DFT results

Sc₅Ir₄In [P4/mmm, tetragonal]
functional: DFT (r2SCAN)
electronic density of states N(EF) with SO coupling: 0.23 per eV per atom